Calculated properties

Crystal, Symmetry, Theory, Result
Fe2Zn11, I-43m, DFT (r2SCAN), PDOS(EF) of iron 3d orbitals per eV per atom of Fe 1.28; PDOS(EF) of zinc 3d orbitals per eV per atom of Zn 0.007
BaPd2SnSe4, I-42m, r2SCAN+rVV10, PDOS(EF) of barium 5d orbitals per eV per atom of Ba 0.019; PDOS(EF) of palladium 4d orbitals per eV per atom of Pd 0.30; PDOS(EF) of tin 5s orbitals per eV per atom of Sn 0.057; PDOS(EF) of tin 5p orbitals per eV per atom of Sn 0.061; PDOS(EF) of selenium 4p orbitals per eV per atom of Se 0.15
LaMgIrO6, P312, DFT (r2SCAN), PDOS(EF) of lanthanum 5d orbitals per eV per atom of La 0.065; PDOS(EF) of lanthanum 4f orbitals per eV per atom of La 0.047; PDOS(EF) of iridium 5d orbitals per eV per atom of Ir 1.27; PDOS(EF) of oxygen 2p orbitals per eV per atom of O 0.39
Sr2RhPd3Sn4, P-4m2, DFT (r2SCAN), PDOS(EF) of strontium 4d orbitals per eV per atom of Sr 0.45; PDOS(EF) of rhodium 4d orbitals per eV per atom of Rh 1.00; PDOS(EF) of palladium 4d orbitals per eV per atom of Pd 0.29; PDOS(EF) of tin 5s orbitals per eV per atom of Sn 0.052; PDOS(EF) of tin 5p orbitals per eV per atom of Sn 0.54
Zr5Al3P, P63/mcm, DFT (r2SCAN), PDOS(EF) of zirconium 4d orbitals per eV per atom of Zr 0.90; PDOS(EF) of aluminum 3p orbitals per eV per atom of Al 0.38; PDOS(EF) of phosphorus 3p orbitals per eV per atom of P 0.15
HfAuGa2, P4/mmm, DFT (r2SCAN), PDOS(EF) of hafnium 5d orbitals per eV per atom of Hf 0.72; PDOS(EF) of gold 5d orbitals per eV per atom of Au 0.12; PDOS(EF) of gallium 4s orbitals per eV per atom of Ga 0.016; PDOS(EF) of gallium 4p orbitals per eV per atom of Ga 0.16
TiIr, Amm2, DFT (r2SCAN), PDOS(EF) of titanium 3d orbitals per eV per atom of Ti 1.04; PDOS(EF) of iridium 5d orbitals per eV per atom of Ir 0.39
Cs6Rb2Au2O, C2/m, DFT (r2SCAN), PDOS(EF) of gold 5d orbitals per eV per atom of Au 0.004; PDOS(EF) of oxygen 2p orbitals per eV per atom of O 0.098
LaPt2Ga, Pnma, DFT (r2SCAN), PDOS(EF) of lanthanum 5d orbitals per eV per atom of La 0.60; PDOS(EF) of lanthanum 4f orbitals per eV per atom of La 0.094; PDOS(EF) of platinum 5d orbitals per eV per atom of Pt 0.22; PDOS(EF) of gallium 4s orbitals per eV per atom of Ga 0.063; PDOS(EF) of gallium 4p orbitals per eV per atom of Ga 0.58
MgZr4In, Cmmm, DFT (r2SCAN), PDOS(EF) of zirconium 4d orbitals per eV per atom of Zr 0.93; PDOS(EF) of indium 5s orbitals per eV per atom of In 0.033; PDOS(EF) of indium 5p orbitals per eV per atom of In 0.71
U3Co2Si7, Cmmm, DFT (r2SCAN), PDOS(EF) of uranium 6d orbitals per eV per atom of U 0.25; PDOS(EF) of uranium 5f orbitals per eV per atom of U 1.18; PDOS(EF) of cobalt 3d orbitals per eV per atom of Co 0.39; PDOS(EF) of silicon 3p orbitals per eV per atom of Si 0.11
Sr2MnPt3Sn4, P-4m2, DFT (r2SCAN), PDOS(EF) of strontium 4d orbitals per eV per atom of Sr 0.35; PDOS(EF) of manganese 3d orbitals per eV per atom of Mn 0.43; PDOS(EF) of platinum 5d orbitals per eV per atom of Pt 0.26; PDOS(EF) of tin 5s orbitals per eV per atom of Sn 0.038; PDOS(EF) of tin 5p orbitals per eV per atom of Sn 0.43
Sc2Co3Pt, R-3m, DFT (r2SCAN), PDOS(EF) of scandium 3d orbitals per eV per atom of Sc 0.33; PDOS(EF) of cobalt 3d orbitals per eV per atom of Co 0.44; PDOS(EF) of platinum 5d orbitals per eV per atom of Pt 0.17
Ag3Zn3Ga2, C2/m, DFT (r2SCAN), PDOS(EF) of silver 4d orbitals per eV per atom of Ag 0.038; PDOS(EF) of zinc 3d orbitals per eV per atom of Zn 0.005; PDOS(EF) of gallium 4s orbitals per eV per atom of Ga 0.076; PDOS(EF) of gallium 4p orbitals per eV per atom of Ga 0.28
Ti2Rh4Zn3, P-3m1, DFT (r2SCAN), PDOS(EF) of titanium 3d orbitals per eV per atom of Ti 0.57; PDOS(EF) of rhodium 4d orbitals per eV per atom of Rh 0.39; PDOS(EF) of zinc 3d orbitals per eV per atom of Zn 0.009
CrNi15Zn4, P4/mmm, DFT (r2SCAN), PDOS(EF) of chromium 3d orbitals per eV per atom of Cr 0.95; PDOS(EF) of nickel 3d orbitals per eV per atom of Ni 0.70; PDOS(EF) of zinc 3d orbitals per eV per atom of Zn 0.018
Mg5ZnAl2, Cmcm, DFT (r2SCAN), PDOS(EF) of zinc 3d orbitals per eV per atom of Zn 0.012; PDOS(EF) of aluminum 3p orbitals per eV per atom of Al 0.42
MgPd6Au2, C2/m, DFT (r2SCAN), PDOS(EF) of palladium 4d orbitals per eV per atom of Pd 1.03; PDOS(EF) of gold 5d orbitals per eV per atom of Au 0.22
Y4InSnO, Cmcm, DFT (r2SCAN), PDOS(EF) of yttrium 4d orbitals per eV per atom of Y 0.93; PDOS(EF) of indium 5s orbitals per eV per atom of In 0.009; PDOS(EF) of indium 5p orbitals per eV per atom of In 0.16; PDOS(EF) of tin 5s orbitals per eV per atom of Sn 0.005; PDOS(EF) of tin 5p orbitals per eV per atom of Sn 0.075; PDOS(EF) of oxygen 2p orbitals per eV per atom of O 0.036
TiBi2, Fddd, DFT (r2SCAN), PDOS(EF) of titanium 3d orbitals per eV per atom of Ti 0.64; PDOS(EF) of bismuth 6s orbitals per eV per atom of Bi 0.019; PDOS(EF) of bismuth 6p orbitals per eV per atom of Bi 0.23
BaCaPd2P2, P-3m1, DFT (r2SCAN), PDOS(EF) of barium 5d orbitals per eV per atom of Ba 0.25; PDOS(EF) of calcium 3d orbitals per eV per atom of Ca 0.25; PDOS(EF) of palladium 4d orbitals per eV per atom of Pd 0.52; PDOS(EF) of phosphorus 3p orbitals per eV per atom of P 0.85
Co2MnS4, Imma, DFT (r2SCAN), PDOS(EF) of cobalt 3d orbitals per eV per atom of Co 0.51; PDOS(EF) of manganese 3d orbitals per eV per atom of Mn 0.28; PDOS(EF) of sulfur 3p orbitals per eV per atom of S 0.12
CaNiRhGe2, I-4m2, DFT (r2SCAN), PDOS(EF) of calcium 3d orbitals per eV per atom of Ca 0.31; PDOS(EF) of nickel 3d orbitals per eV per atom of Ni 0.74; PDOS(EF) of rhodium 4d orbitals per eV per atom of Rh 0.67; PDOS(EF) of germanium 4s orbitals per eV per atom of Ge 0.030; PDOS(EF) of germanium 4p orbitals per eV per atom of Ge 0.37
RbZn2F6, P-31m, DFT (r2SCAN), PDOS(EF) of zinc 3d orbitals per eV per atom of Zn 0.59; PDOS(EF) of fluorine 2p orbitals per eV per atom of F 0.46
Sc2NiPt3, Cmmm, DFT (r2SCAN), PDOS(EF) of scandium 3d orbitals per eV per atom of Sc 0.26; PDOS(EF) of nickel 3d orbitals per eV per atom of Ni 0.35; PDOS(EF) of platinum 5d orbitals per eV per atom of Pt 0.20
LaOsSi3, I4mm, DFT (r2SCAN), PDOS(EF) of lanthanum 5d orbitals per eV per atom of La 0.26; PDOS(EF) of lanthanum 4f orbitals per eV per atom of La 0.10; PDOS(EF) of osmium 5d orbitals per eV per atom of Os 0.54; PDOS(EF) of silicon 3p orbitals per eV per atom of Si 0.21
Y5Rh2Au, I4/mcm, DFT (r2SCAN), PDOS(EF) of yttrium 4d orbitals per eV per atom of Y 0.69; PDOS(EF) of rhodium 4d orbitals per eV per atom of Rh 0.19; PDOS(EF) of gold 5d orbitals per eV per atom of Au 0.060
BaMg6Ge2, P4/mmm, DFT (r2SCAN), PDOS(EF) of barium 5d orbitals per eV per atom of Ba 0.33; PDOS(EF) of germanium 4s orbitals per eV per atom of Ge 0.035; PDOS(EF) of germanium 4p orbitals per eV per atom of Ge 0.25
LaPt2InSi, P4/nmm, DFT (r2SCAN), PDOS(EF) of lanthanum 5d orbitals per eV per atom of La 0.83; PDOS(EF) of lanthanum 4f orbitals per eV per atom of La 0.088; PDOS(EF) of platinum 5d orbitals per eV per atom of Pt 0.34; PDOS(EF) of indium 5s orbitals per eV per atom of In 0.037; PDOS(EF) of indium 5p orbitals per eV per atom of In 0.63; PDOS(EF) of silicon 3p orbitals per eV per atom of Si 0.46
ScHfGa2, P4/mmm, DFT (r2SCAN), PDOS(EF) of scandium 3d orbitals per eV per atom of Sc 0.98; PDOS(EF) of hafnium 5d orbitals per eV per atom of Hf 0.86; PDOS(EF) of gallium 4s orbitals per eV per atom of Ga 0.037; PDOS(EF) of gallium 4p orbitals per eV per atom of Ga 0.24
LaYPdCu, F-43m, DFT (r2SCAN), PDOS(EF) of lanthanum 5d orbitals per eV per atom of La 0.83; PDOS(EF) of lanthanum 4f orbitals per eV per atom of La 0.12; PDOS(EF) of yttrium 4d orbitals per eV per atom of Y 0.94; PDOS(EF) of palladium 4d orbitals per eV per atom of Pd 0.21; PDOS(EF) of copper 3d orbitals per eV per atom of Cu 0.11
Cu7Ag, Cmmm, DFT (r2SCAN), PDOS(EF) of copper 3d orbitals per eV per atom of Cu 0.096; PDOS(EF) of silver 4d orbitals per eV per atom of Ag 0.054